crystal  space group  case  functional  remark  result
V_O near the a-Al$_{2}$O$_{3}$/β-Ga$_{2}$O$_{3}$(-201) interface  -  3.1 Å deep in a-Al$_{2}$O$_{3}$, measured from interface 1  hybrid DFT (HSE06)  one site in one model; one charge is only metastable; a lower structure may be missing; this method missed its lab check  (+2/+1) CTL referenced to the VBM of β-Ga$_{2}$O$_{3}$ 5.17 eV; (+2/0) CTL referenced to the VBM of β-Ga$_{2}$O$_{3}$ 4.73 eV
hexagonal lanthanum(III) oxide  P-3m1  V$_{\mathrm{O}}$–Hf$_{\mathrm{La}}$ pair, charge -3, spin 1, on the O site with 4 La at a mean 2.39 Å, about Cs symmetry, nucleus: Hf with 3 O at 2.04 Å, part of the defect, 3.44 Å from the atom with the most spin  hybrid DFT (HSE06)  the ground state is unsure  ∫(ρ↑ − ρ↓) dV over the atom's Voronoi cell 0.104 electrons; net s-electron spin within the atom's projector augmented-wave sphere -0.004 electrons; PAW-sphere p spin population of the atom 0.004 electrons; N$_{d}$↑ − N$_{d}$↓ in the atom's PAW sphere 0.046 electrons
hydroxylated (0001) surface of α-Al$_{2}$O$_{3}$ with a bridging OH density of 15.3 nm⁻²  -  C atom (in C4H10AlO4; bonded to 3 H and C; one of 2 alike) of the adsorbed product of the step O-AlMe(OiPr)* + O3 → O-Al(OiPr)(OOOMe)* (earlier: AlMe2(OiPr) monomer binds at O-H and loses Me as CH4), θ = 0.73 nm⁻²  r2SCAN ΔSCF on r2SCAN+rVV10 geometries  its lab check passed, but had no case like this; the product may have lower forms  C 1s core-level binding energy (CLBE, from the surface's pre-adsorption vacuum level, aligned to one measured peak) 288.99 eV
SiH$_{3}$Cl* dissociation to SiH$_{3}$* + Cl* on the (10-12) face of Si-terminated TaSi$_{2}$ carrying 7.9 CH$_{3}$ per nm²  -  in-plane cell area 1.53 nm²  harmonic transition-state theory on r2SCAN+rVV10//rev-vdW-DF2  the same calculation in rev-vdW-DF2 missed its lab check on clean surfaces' barriers; the surface itself rearranges; an adsorbed state may be short-lived; it may split as it lands; the layer has a lower arrangement that the search missed; the barrier may be far too high, as the path may not begin at the reactant's lowest pose; the saddle has no imaginary mode on a rigid slab; further bonds break past the saddle  log10 k$_{f}$(200 °C) in s⁻¹ 0.6; log10 k$_{f}$(300 °C) in s⁻¹ 2.7; log10 k$_{f}$(400 °C) in s⁻¹ 4.2
monoclinic HfO2  P21/c  Si on Hf's site next to Sn on Hf's site, charge +1, spin 1/2, about C1 symmetry, nucleus: Hf with 7 O at 2.04 to 2.21 Å, 2.18 Å from the atom with the most spin  hybrid DFT (HSE06)  -  ∫(ρ↑ − ρ↓) dV over the atom's Voronoi cell -0.012 electrons; net s-electron spin within the atom's projector augmented-wave sphere -0.001 electrons; PAW-sphere p spin population of the atom -0.001 electrons; N$_{d}$↑ − N$_{d}$↓ in the atom's PAW sphere -0.010 electrons
clean (110) surface of InSb  -  reaction H2S(g) → SH* + H* (dissociative adsorption; SH goes to the In atom and H to the Sb atom) at two bonded surface atoms (bare In and bare Sb), A = 1.80 nm² per surface cell  rev-vdW-DF2//r2SCAN+rVV10  not checked against measurements  E$_{ads}$ before reaction (negative = bound) -0.61 eV; reaction energy from separated reactants to product -0.21 eV; energy change from the separated reactants to the product, at the best site located -0.46 eV
α-quartz silicon dioxide  -  F$_{\mathrm{O}}$–C$_{\mathrm{O}}$ pair, total magnetization (μB): 0 for q = +3, 1 for q = +2  HISS  one charge is never the lowest (negative U); the pair isn't bound at some charges; an unsure charge correction  ΔQ (+3/+2) 1.96 amu^½ Å; max. atomic displacement, +3/+2 0.16 Å
oxygen vacancy with incorporated nitrogen near the interface between amorphous HfO$_{2}$ and the amorphous In$_{3}$GaZn$_{2}$O$_{8}$ beneath it  -  0.5 Å deep in a-In$_{3}$GaZn$_{2}$O$_{8}$, measured from interface 1  HISS  one site in one model; a lower structure may be missing; the passivant doesn't stay bonded at the defect; includes a wider rearrangement of the stack; not checked against measurements  energy required to remove the N atom to a free atom, with the Fermi level at the VBM of amorphous In$_{3}$GaZn$_{2}$O$_{8}$ 9.13 eV; binding energy of N relative to a free N atom (positive if bound), Fermi level at midgap of amorphous In$_{3}$GaZn$_{2}$O$_{8}$ 4.35 eV